the gas-phase dissociative ionization e⁻ + ReOCl2 → ReOCl⁺ + Cl + 2 e⁻ by r²SCAN-D4//ωB97X-D3(BJ) (remark: not checked against measurements) → thermochemical threshold energy at 0 K 13.27 eV
the gas-phase dissociative ionization e⁻ + GaMe3(NH3) → GaMe2(NH3)⁺ + CH3 + 2 e⁻ by r²SCAN-D4//ωB97X-D3(BJ) (remark: not checked against measurements) → thermochemical threshold energy at 0 K 8.06 eV
gas-phase ion-pair formation e⁻ + GeH3(OiPr) → GeH3⁻ + OiPr⁺ (rearranged) + e⁻ by B2GP-PLYP-D3(BJ)//ωB97X-D3(BJ) (remark: not checked against measurements) → thermochemical threshold energy at 0 K 7.89 eV
appearance of H⁺ from gaseous InH(OH)2 under electron impact (co-products: In(OH)2 + 2 e⁻) by PBE0-D3(BJ)//ωB97X-D3(BJ) (remark: not checked against measurements) → thermochemical threshold energy at 0 K 16.38 eV
gas-phase dissociative attachment (e + IrH(PF3) → PF3⁻ + IrH) by B2GP-PLYP-D3(BJ)//ωB97X-D3(BJ) (remark: not checked against measurements; includes a large, rough spin-orbit shift) → thermochemical threshold energy at 0 K 2.89 eV
gas-phase dissociative ionization e⁻ + AcOEt → CH3CHOC(O)CH3 + H⁺ + 2 e⁻, parent molecule: ethyl acetate by B2GP-PLYP-D3(BJ)//ωB97X-D3(BJ) (remark: this method's mean absolute error is over its lab check's limit) → thermochemical threshold energy at 0 K 17.62 eV
gas-phase dissociative ionization e⁻ + SnMeI3 → SnMeI2 + I⁺ + 2 e⁻ by B2GP-PLYP-D3(BJ)//ωB97X-D3(BJ) (remark: not checked against measurements) → thermochemical threshold energy at 0 K 12.84 eV
gas-phase dissociative electron attachment e⁻ + Sb(NMe2) → Sb⁻ + NMe2 by B2GP-PLYP-D3(BJ)//ωB97X-D3(BJ) (remark: not checked against measurements; a ground state's spin is unsure) → thermochemical threshold energy at 0 K 0.94 eV
the gas-phase dissociative electron attachment e⁻ + CF3CH2CF3 → CF3CH2CF2⁻ + F, parent molecule: 1,1,1,3,3,3-hexafluoropropane by CCSD(T)//ωB97X-D3(BJ) (remark: not checked against measurements) → thermochemical threshold energy at 0 K 4.00 eV
EI fragmentation pathway VF + e⁻ → V⁺ + F + 2e⁻ (gas phase) by B2GP-PLYP-D3(BJ)//ωB97X-D3(BJ) (remark: not checked against measurements) → thermochemical threshold energy at 0 K 12.15 eV
gas-phase dissociative ionization e⁻ + (CH2SiH2)2 → C2H7Si2 (SMILES [CH]1[SiH2]C[SiH2]1) + H⁺ + 2 e⁻, parent molecule: 1,3-disilacyclobutane by B2GP-PLYP-D3(BJ)//ωB97X-D3(BJ) (remark: not checked against measurements) → thermochemical threshold energy at 0 K 17.69 eV
gas-phase dissociative electron attachment e⁻ + InH(OEt) → InH⁻ + OEt by B2GP-PLYP-D3(BJ)//ωB97X-D3(BJ) (remark: not checked against measurements; a structure keeps a stray imaginary mode) → thermochemical threshold energy at 0 K 1.60 eV
gas-phase dissociative attachment (e + AsH2(NCO) → NCO⁻ + AsH2) by B2GP-PLYP-D3(BJ)//ωB97X-D3(BJ) (remark: not checked against measurements) → thermochemical threshold energy at 0 K -0.33 eV
the gas-phase dissociative ionization e⁻ + C6H5I → Ph + I⁺ + 2 e⁻, parent molecule: iodobenzene by CCSD(T)//ωB97X-D3(BJ) → thermochemical threshold energy at 0 K 13.10 eV
polar dissociation of an isolated CCl3Br molecule to CCl2Br⁺ and Cl⁻ by electron impact by ωB97M-V//ωB97X-D3(BJ) (remark: not checked against measurements) → thermochemical threshold energy at 0 K 7.25 eV
the gas-phase dissociative electron attachment e⁻ + AlCl(OSiMe3) → AlCl + OSiMe3⁻ by PBE0-D3(BJ)//ωB97X-D3(BJ) (remark: not checked against measurements) → thermochemical threshold energy at 0 K 0.91 eV
the gas-phase ion-pair formation e⁻ + Ni(CO)3(NMe3) → Ni(CO)2(NMe3)⁻ + CO⁺ + e⁻ by r²SCAN-D4//ωB97X-D3(BJ) (remark: not checked against measurements; the double hybrid and the other functionals disagree) → thermochemical threshold energy at 0 K 15.04 eV
gas-phase ion-pair formation e⁻ + MgH(OiPr) → MgH⁻ + OiPr⁺ (rearranged) + e⁻ by r²SCAN-D4//ωB97X-D3(BJ) (remark: not checked against measurements) → thermochemical threshold energy at 0 K 8.92 eV
gas-phase dissociative electron attachment e⁻ + BF3(PMe3) → BF2(PMe3)⁻ (as loosely held pieces) + F by ωB97M-V//ωB97X-D3(BJ) (remark: not checked against measurements) → thermochemical threshold energy at 0 K 6.42 eV
Br⁻/InBr3(thf) DEA channel (gas phase, InBr2(thf) as the neutral fragment), thf: tetrahydrofuran by PBE0-D3(BJ)//ωB97X-D3(BJ) (remark: not checked against measurements) → thermochemical threshold energy at 0 K 0.13 eV
gas-phase dissociative attachment (e + SbH2(NCO) → NCO⁻ + SbH2) by ωB97M-V//ωB97X-D3(BJ) (remark: not checked against measurements) → thermochemical threshold energy at 0 K -0.35 eV
polar dissociation of an isolated NbFCl3 molecule to NbCl3⁺ and F⁻ by electron impact by PBE0-D3(BJ)//ωB97X-D3(BJ) (remark: not checked against measurements) → thermochemical threshold energy at 0 K 10.27 eV
gas-phase DI channel e⁻ + W(O)H2 → 2e⁻ + W(O)H⁺ + H by PBE0-D3(BJ)//ωB97X-D3(BJ) (remark: not checked against measurements) → thermochemical threshold energy at 0 K 11.15 eV
gas-phase dissociative electron attachment e⁻ + Sn(hmds) → Sn + hmds⁻, hmds: bis(trimethylsilyl)amido by r²SCAN-D4//ωB97X-D3(BJ) (remark: not checked against measurements; an atom's spin-orbit lowering may be too small) → thermochemical threshold energy at 0 K 0.66 eV
the gas-phase dissociative ionization e⁻ + NSi2H6 → SiH3N⁺ (rearranged) + SiH3 + 2 e⁻, parent molecule: disilylaminyl radical by r²SCAN-D4//ωB97X-D3(BJ) (remark: not checked against measurements) → thermochemical threshold energy at 0 K 10.96 eV
gas-phase dissociative ionization e⁻ + PMe3 → PMe2 + CH3⁺ + 2 e⁻ by r²SCAN-D4//ωB97X-D3(BJ) (remark: not checked against measurements) → thermochemical threshold energy at 0 K 12.97 eV
the gas-phase dissociative electron attachment e⁻ + TaI → Ta⁻ + I by PBE0-D3(BJ)//ωB97X-D3(BJ) (remark: not checked against measurements; includes a large, rough spin-orbit shift; a ground state's spin is unsure; an atom's spin-orbit lowering may be too small) → thermochemical threshold energy at 0 K 2.65 eV
electron-impact cracking of Si(SiH3)F3 gas to SiF3⁺ + SiH3 + 2e⁻ by B2GP-PLYP-D3(BJ)//ωB97X-D3(BJ) (remark: not checked against measurements) → thermochemical threshold energy at 0 K 12.60 eV
electron-impact cracking of SeCl(NCO) gas to SeCl⁺ + NCO + 2e⁻ by B2GP-PLYP-D3(BJ)//ωB97X-D3(BJ) (remark: not checked against measurements) → thermochemical threshold energy at 0 K 11.82 eV
gas-phase dissociative ionization e⁻ + W(O)Me → WMe⁺ + O + 2 e⁻ by ωB97M-V//ωB97X-D3(BJ) (remark: not checked against measurements) → thermochemical threshold energy at 0 K 14.56 eV
electron-impact dissociative attachment of CoOCl2 gas forming CoCl2 and O⁻ by B2GP-PLYP-D3(BJ)//ωB97X-D3(BJ) (remark: not checked against measurements) → thermochemical threshold energy at 0 K -0.34 eV
the gas-phase dissociative electron attachment e⁻ + AlMeCl2 → AlMeCl + Cl⁻ by CCSD(T)//ωB97X-D3(BJ) (remark: not checked against measurements) → thermochemical threshold energy at 0 K 1.59 eV